Calculated properties

Crystal, Case, Functional, Remark, Result
an isolated pair of neutral Li and Br atoms, "lowest electronic state found, relative to the separate atoms", scalar-relativistic PBE0, not checked against measurements, pair potential V(r) at r = 0.1 Å 7369.5 eV; pair potential V(r) at r = 0.125 Å 5119.4 eV; pair potential V(r) at r = 0.15 Å 3708.9 eV; pair potential V(r) at r = 0.2 Å 2117.9 eV; pair potential V(r) at r = 0.25 Å 1324.4 eV; pair potential V(r) at r = 0.3 Å 893.3 eV
an isolated pair of neutral Mg and Bi atoms, "lowest electronic state found, relative to the separate atoms", scalar-relativistic Hartree-Fock, not checked against measurements, pair potential V(r) at r = 0.25 Å 9428.6 eV; pair potential V(r) at r = 0.3 Å 6074.4 eV; pair potential V(r) at r = 0.35 Å 4114.1 eV; pair potential V(r) at r = 0.4 Å 2887.5 eV; pair potential V(r) at r = 0.45 Å 2071.3 eV; pair potential V(r) at r = 0.5 Å 1512.9 eV
isolated neutral O–Cu diatomic system, "state: lowest found, energy reference: free atoms", scalar-relativistic Hartree-Fock, not checked against measurements, pair potential V(r) at r = 0.9 Å 48.01 eV; pair potential V(r) at r = 1 Å 28.75 eV; pair potential V(r) at r = 1.1 Å 16.93 eV; pair potential V(r) at r = 1.2 Å 9.838 eV; pair potential V(r) at r = 1.3 Å 5.484 eV; pair potential V(r) at r = 1.4 Å 2.506 eV
an isolated pair of neutral Zr and Xe atoms, "lowest electronic state found, relative to the separate atoms", scalar-relativistic Hartree-Fock, not checked against measurements, pair potential V(r) at r = 0.8 Å 644.3 eV; pair potential V(r) at r = 0.9 Å 417.4 eV; pair potential V(r) at r = 1 Å 282.8 eV; pair potential V(r) at r = 1.1 Å 196.3 eV; pair potential V(r) at r = 1.2 Å 137.9 eV; pair potential V(r) at r = 1.3 Å 97.74 eV
isolated neutral Y–W diatomic system, "state: lowest found, energy reference: free atoms", scalar-relativistic MP2, "not checked against measurements; lacks spin-orbit coupling, which matters here; far from CCSD(T), as second order isn't enough", pair potential V(r) at r = 1.5 Å 17.27 eV; pair potential V(r) at r = 1.6 Å 8.842 eV
isolated neutral Co–Se diatomic system, "state: lowest found, energy reference: free atoms", scalar-relativistic Hartree-Fock, not checked against measurements, pair potential V(r) at r = 2 Å 0.213 eV
an isolated pair of neutral Fe and Cu atoms, "lowest electronic state found, relative to the separate atoms", scalar-relativistic r2SCAN, not checked against measurements, pair potential V(r) at r = 1.2 Å 28.68 eV; pair potential V(r) at r = 1.3 Å 17.68 eV; pair potential V(r) at r = 1.4 Å 10.35 eV; pair potential V(r) at r = 1.5 Å 5.783 eV; pair potential V(r) at r = 1.6 Å 2.878 eV; pair potential V(r) at r = 1.8 Å -0.178 eV
isolated neutral Cr–Rh diatomic system, "state: lowest found, energy reference: free atoms", scalar-relativistic ωB97M-V, not checked against measurements, pair potential V(r) at r = 2 Å -1.156 eV
isolated neutral H–Cr diatomic system, "state: lowest found, energy reference: free atoms", scalar-relativistic MP2, not checked against measurements, pair potential V(r) at r = 0.35 Å 179.4 eV; pair potential V(r) at r = 0.4 Å 125.9 eV; pair potential V(r) at r = 0.45 Å 90.21 eV; pair potential V(r) at r = 0.5 Å 65.89 eV; pair potential V(r) at r = 0.6 Å 36.97 eV; pair potential V(r) at r = 0.7 Å 21.66 eV
isolated neutral Mo–Hf diatomic system, "state: lowest found, energy reference: free atoms", scalar-relativistic MP2, "not checked against measurements; lacks spin-orbit coupling, which matters here; far from CCSD(T), as second order isn't enough", pair potential V(r) at r = 1.4 Å 21.70 eV; pair potential V(r) at r = 1.5 Å 9.970 eV; pair potential V(r) at r = 1.6 Å 2.930 eV; pair potential V(r) at r = 2 Å -4.043 eV
isolated neutral Mg–Ba diatomic system, "state: lowest found, energy reference: free atoms", scalar-relativistic r2SCAN, not checked against measurements, pair potential V(r) at r = 0.5 Å 1241.2 eV; pair potential V(r) at r = 0.6 Å 738.4 eV; pair potential V(r) at r = 0.7 Å 452.1 eV; pair potential V(r) at r = 0.8 Å 281.2 eV; pair potential V(r) at r = 0.9 Å 182.5 eV; pair potential V(r) at r = 1 Å 124.7 eV
isolated neutral Ne–As diatomic system, "state: lowest found, energy reference: free atoms", scalar-relativistic LDA, not checked against measurements, pair potential V(r) at r = 0.45 Å 902.9 eV; pair potential V(r) at r = 0.5 Å 665.2 eV; pair potential V(r) at r = 0.6 Å 387.5 eV; pair potential V(r) at r = 0.7 Å 234.5 eV; pair potential V(r) at r = 0.8 Å 139.4 eV; pair potential V(r) at r = 0.9 Å 82.72 eV
isolated neutral Fe–Sr diatomic system, "state: lowest found, energy reference: free atoms", scalar-relativistic LDA, not checked against measurements, pair potential V(r) at r = 2 Å -0.868 eV; pair potential V(r) at r = 2.2 Å -1.294 eV; pair potential V(r) at r = 2.4 Å -1.048 eV
isolated neutral He–La diatomic system, "state: lowest found, energy reference: free atoms", scalar-relativistic Hartree-Fock, not checked against measurements, pair potential V(r) at r = 2.4 Å 0.329 eV; pair potential V(r) at r = 2.6 Å 0.226 eV; pair potential V(r) at r = 2.8 Å 0.168 eV; pair potential V(r) at r = 3 Å 0.129 eV; pair potential V(r) at r = 3.25 Å 0.093 eV
isolated neutral Ga–Sr diatomic system, "state: lowest found, energy reference: free atoms", scalar-relativistic Hartree-Fock, not checked against measurements, pair potential V(r) at r = 2 Å 4.852 eV; pair potential V(r) at r = 2.2 Å 2.496 eV; pair potential V(r) at r = 2.4 Å 1.169 eV; pair potential V(r) at r = 2.6 Å 0.473 eV
isolated neutral Na–As diatomic system, "state: lowest found, energy reference: free atoms", scalar-relativistic PBE0, not checked against measurements, pair potential V(r) at r = 0.2 Å 6956.1 eV; pair potential V(r) at r = 0.25 Å 4418.4 eV; pair potential V(r) at r = 0.3 Å 2896.1 eV; pair potential V(r) at r = 0.35 Å 1964.5 eV; pair potential V(r) at r = 0.4 Å 1373.8 eV; pair potential V(r) at r = 0.45 Å 989.2 eV
an isolated pair of neutral B and Ba atoms, "lowest electronic state found, relative to the separate atoms", scalar-relativistic r2SCAN, not checked against measurements, pair potential V(r) at r = 0.45 Å 816.1 eV; pair potential V(r) at r = 0.5 Å 612.9 eV; pair potential V(r) at r = 0.6 Å 356.5 eV; pair potential V(r) at r = 0.7 Å 218.4 eV; pair potential V(r) at r = 0.8 Å 141.1 eV; pair potential V(r) at r = 0.9 Å 93.87 eV
isolated neutral Ru–Hg diatomic system, "state: lowest found, energy reference: free atoms", scalar-relativistic Hartree-Fock, not checked against measurements, pair potential V(r) at r = 0.9 Å 449.6 eV; pair potential V(r) at r = 1 Å 280.3 eV; pair potential V(r) at r = 1.1 Å 180.5 eV; pair potential V(r) at r = 1.2 Å 119.4 eV; pair potential V(r) at r = 1.3 Å 80.61 eV; pair potential V(r) at r = 1.4 Å 55.24 eV
isolated neutral H–Re diatomic system, "state: lowest found, energy reference: free atoms", scalar-relativistic Hartree-Fock, "not checked against measurements; lacks spin-orbit coupling, which matters here", pair potential V(r) at r = 0.45 Å 180.2 eV; pair potential V(r) at r = 0.5 Å 132.9 eV; pair potential V(r) at r = 0.6 Å 74.89 eV; pair potential V(r) at r = 0.7 Å 43.80 eV; pair potential V(r) at r = 0.8 Å 26.20 eV; pair potential V(r) at r = 0.9 Å 15.71 eV
isolated neutral Ca–Ta diatomic system, "state: lowest found, energy reference: free atoms", scalar-relativistic CCSD(T), "not checked against measurements; lacks spin-orbit coupling, which matters here", pair potential V(r) at r = 1.6 Å 11.92 eV; pair potential V(r) at r = 1.8 Å 5.269 eV; pair potential V(r) at r = 2 Å 2.609 eV; pair potential V(r) at r = 2.4 Å 0.488 eV
isolated neutral As–Nb diatomic system, "state: lowest found, energy reference: free atoms", scalar-relativistic CCSD(T), not checked against measurements, pair potential V(r) at r = 0.4 Å 3995.3 eV; pair potential V(r) at r = 0.45 Å 2876.6 eV; pair potential V(r) at r = 0.5 Å 2127.9 eV; pair potential V(r) at r = 0.6 Å 1123.1 eV; pair potential V(r) at r = 0.7 Å 635.9 eV; pair potential V(r) at r = 0.8 Å 386.5 eV
isolated neutral Br–In diatomic system, "state: lowest found, energy reference: free atoms", scalar-relativistic MP2, not checked against measurements, pair potential V(r) at r = 1 Å 197.1 eV; pair potential V(r) at r = 1.1 Å 125.0 eV; pair potential V(r) at r = 1.2 Å 80.91 eV; pair potential V(r) at r = 1.3 Å 52.85 eV; pair potential V(r) at r = 1.4 Å 34.33 eV; pair potential V(r) at r = 1.5 Å 21.80 eV
isolated neutral Mn–Hg diatomic system, "state: lowest found, energy reference: free atoms", scalar-relativistic Hartree-Fock, not checked against measurements, pair potential V(r) at r = 0.7 Å 767.8 eV; pair potential V(r) at r = 0.8 Å 449.5 eV; pair potential V(r) at r = 0.9 Å 276.7 eV; pair potential V(r) at r = 1 Å 177.6 eV; pair potential V(r) at r = 1.1 Å 118.5 eV; pair potential V(r) at r = 1.2 Å 82.11 eV
isolated neutral Mg–Zn diatomic system, "state: lowest found, energy reference: free atoms", scalar-relativistic r2SCAN, not checked against measurements, pair potential V(r) at r = 0.2 Å 6885.1 eV; pair potential V(r) at r = 0.25 Å 4387.0 eV; pair potential V(r) at r = 0.3 Å 2868.9 eV; pair potential V(r) at r = 0.35 Å 1940.6 eV; pair potential V(r) at r = 0.4 Å 1355.8 eV; pair potential V(r) at r = 0.45 Å 973.1 eV
isolated neutral Ne–Na diatomic system, "state: lowest found, energy reference: free atoms", scalar-relativistic ωB97M-V, not checked against measurements, pair potential V(r) at r = 1.4 Å 5.094 eV; pair potential V(r) at r = 1.5 Å 3.200 eV; pair potential V(r) at r = 1.6 Å 2.039 eV; pair potential V(r) at r = 1.8 Å 0.884 eV; pair potential V(r) at r = 2 Å 0.438 eV; pair potential V(r) at r = 2.2 Å 0.254 eV
an isolated pair of neutral H and Sr atoms, "lowest electronic state found, relative to the separate atoms", scalar-relativistic MP2, not checked against measurements, pair potential V(r) at r = 0.05 Å 7321.0 eV; pair potential V(r) at r = 0.07 Å 4588.8 eV; pair potential V(r) at r = 0.1 Å 2695.9 eV; pair potential V(r) at r = 0.125 Å 1879.6 eV; pair potential V(r) at r = 0.15 Å 1367.8 eV; pair potential V(r) at r = 0.2 Å 790.5 eV
single gas-phase pair of neutral Ru atoms, "state: lowest found, energy reference: free atoms", scalar-relativistic r2SCAN, not checked against measurements, pair potential V(r) at r = 0.7 Å 929.1 eV; pair potential V(r) at r = 0.8 Å 536.7 eV; pair potential V(r) at r = 0.9 Å 311.3 eV; pair potential V(r) at r = 1 Å 183.7 eV; pair potential V(r) at r = 1.1 Å 108.9 eV; pair potential V(r) at r = 1.2 Å 63.80 eV
isolated neutral Ge–La diatomic system, "state: lowest found, energy reference: free atoms", scalar-relativistic MP2, not checked against measurements, pair potential V(r) at r = 2 Å 0.625 eV; pair potential V(r) at r = 2.2 Å -1.706 eV; pair potential V(r) at r = 2.4 Å -2.235 eV
isolated neutral I–Re diatomic system, "state: lowest found, energy reference: free atoms", scalar-relativistic r2SCAN, "not checked against measurements; lacks spin-orbit coupling, which matters here", pair potential V(r) at r = 2 Å 1.670 eV; pair potential V(r) at r = 2.2 Å -1.245 eV; pair potential V(r) at r = 2.4 Å -2.260 eV
isolated neutral V–Kr diatomic system, "state: lowest found, energy reference: free atoms", scalar-relativistic LDA, not checked against measurements, pair potential V(r) at r = 0.6 Å 796.5 eV; pair potential V(r) at r = 0.7 Å 487.4 eV; pair potential V(r) at r = 0.8 Å 304.6 eV; pair potential V(r) at r = 0.9 Å 191.2 eV; pair potential V(r) at r = 1 Å 122.7 eV; pair potential V(r) at r = 1.1 Å 80.47 eV
an isolated pair of neutral N and La atoms, "lowest electronic state found, relative to the separate atoms", scalar-relativistic LDA, not checked against measurements, pair potential V(r) at r = 0.2 Å 7209.4 eV; pair potential V(r) at r = 0.25 Å 4429.1 eV; pair potential V(r) at r = 0.3 Å 2915.2 eV; pair potential V(r) at r = 0.35 Å 2024.5 eV; pair potential V(r) at r = 0.4 Å 1447.4 eV; pair potential V(r) at r = 0.45 Å 1047.6 eV
isolated neutral Cl–La diatomic system, "state: lowest found, energy reference: free atoms", scalar-relativistic r2SCAN, not checked against measurements, pair potential V(r) at r = 0.25 Å 9845.3 eV; pair potential V(r) at r = 0.3 Å 6441.4 eV; pair potential V(r) at r = 0.35 Å 4332.2 eV; pair potential V(r) at r = 0.4 Å 3037.9 eV; pair potential V(r) at r = 0.45 Å 2207.3 eV; pair potential V(r) at r = 0.5 Å 1647.4 eV